According to PET-OMat-S (machine-learned potential), Pb3Zn2Te5 in R-3m has an atomic volume of 30.7 Å^3/atom.